crystal & symmetry & system & functional & remark & result & observed \\
\hline
BiCu4O4 & P4/nmm & - & r2SCAN+rVV10 & - & calculated density 6.89 g/cm3; ΔE vs. competing phases 142 meV atom⁻¹; energy of cohesion 4.07 eV/atom; N(EF) 0.39 per eV per atom & - \\
LaCrC2 & P6_3/mmc & - & r²SCAN & - & modulus of elasticity in shear 85 GPa; modulus of elasticity 206 GPa & - \\
CsRuO4(O2)Cl & P1 & - & r²SCAN & the magnetic order is undecided & site magnetic moment (max.) 0.57 Bohr magnetons; net magnetization 0.00 T; E(lowest non-FM order) − E(FM) -5 meV per magnetic atom & - \\
Mn6Pd5Al7 & P-62m & - & r²SCAN & - & mean atomic volume 15 Å³/atom & - \\
Mn4OsIrPd4 (001) & Amm2 & - & r²SCAN & - & surface energy 1.6 J m⁻² & - \\
PtIr2O6 & Pmn2_1 & - & r²SCAN & - & calculated density 11.69 g/cm3; ΔE vs. competing phases 5 meV atom⁻¹; energy of cohesion 4.94 eV/atom; N(EF) 0.33 per eV per atom & - \\
KFe2S3 & Cmcm & - & r2SCAN+rVV10 & - & site magnetic moment (max.) 3.04 Bohr magnetons; net magnetization 0.00 T; E(lowest non-FM order) − E(FM) -540 meV per magnetic atom & - \\
Cs2RbK6P3 & Pmmn & - & LAK & - & calculated direct gap Eg^dir 1.84 eV; calculated E_gap with SO coupling 1.80 eV & - \\
Ni5H4 & R-3m & - & r²SCAN & - & ΔEf 0.0 eV/atom & - \\
FeGa2Sn & P-1 & - & r²SCAN & - & ΔEf 0.0 eV/atom & - \\
Bi3InTe6 & P2/m & - & r2SCAN+rVV10 & - & net magnetization 0.0 μB per atom & - \\
AlPO4 (aluminum phosphate) & P222_1 & - & r²SCAN & - & ΔEf -2.6 eV/atom & AlPO4 (phase not stated): formation enthalpy -1733.8 kJ/mol (single crystal, 298 K) \\
Fe2CuAl2 & I4/mmm & - & r²SCAN & - & site magnetic moment (max.) 2.49 Bohr magnetons; net magnetization 0.88 T; magnitude of the spin polarization at the Fermi level 13 %; E(lowest non-FM order) − E(FM) 20 meV per magnetic atom & - \\
Fe3Ge2 & P-6m2 & - & r²SCAN & - & calculated Eg 0.0 eV & - \\
In7Ge3 & I4/mmm & - & r²SCAN & - & mean atomic volume 25 Å³/atom & - \\
Pr2B4O8ICl & P-1 & (001) surface & r2SCAN+rVV10 & 4f levels left out & ionization potential 7.1 eV & - \\
Fe2Ni2Ir & I4/mmm & - & r²SCAN & - & net magnetization 1.7 μB per atom & - \\
Cs8MoAs14S4 & C2 & (110) surface & r2SCAN+rVV10 & - & surface energy 0.2 J m⁻² & - \\
SrCd2Sb2 & P-3m1 & - & r2SCAN+rVV10 & - & calculated Eg 0.4 eV & - \\
CoMnF6 & P-1 & - & r2SCAN+U & - & calculated Eg 0.9 eV & - \\
Ta4Ni3PtB4 & Pm & - & r²SCAN & - & bulk modulus K 292 GPa & - \\
CuSn2O3 & P-1 & - & r2SCAN+rVV10 & - & calculated direct gap Eg^dir 0.48 eV & - \\
Ag2HfSiO5 & Pna2_1 & - & r²SCAN & - & calculated density 7.31 g/cm3; ΔE vs. competing phases 44 meV atom⁻¹; energy of cohesion 5.75 eV/atom & - \\
NiCoMnMo4B7N7SeS7Br3Cl3 & P3 & - & r2SCAN+rVV10 & - & calculated Eg 0.0 eV & - \\
Mn2Al5 & P6_3/mmc & - & r²SCAN & - & calculated density 3.97 g/cm3; ΔE vs. competing phases 12 meV atom⁻¹; energy of cohesion 3.72 eV/atom; N(EF) 0.28 per eV per atom & - \\
Ti3OsIr & C2/m & - & r²SCAN & - & ΔEf -0.8 eV/atom & - \\
MgV2Se3 & P63/mmc & - & HSE06 & - & calculated direct gap Eg^dir 2.87 eV & - \\
monoclinic molybdenum dioxide & P2_1/c & - & r²SCAN & - & net magnetization 0.0 μB per atom & - \\
Hf4PtSi5 & P4/m & - & r²SCAN & - & calculated density 10.70 g/cm3; ΔE vs. competing phases 209 meV atom⁻¹; energy of cohesion 6.10 eV/atom; N(EF) 0.66 per eV per atom & - \\
NbO(PO4) (niobium oxyphosphate) & Pnma & - & HSE06 & - & calculated Eg 4.8 eV & - \\
YMgFe2 & P4/nmm & - & r²SCAN & - & ΔEf 0.0 eV/atom & - \\
Pb2PoS & R-3m & - & r2SCAN+rVV10 & - & mean atomic volume 31 Å³/atom & - \\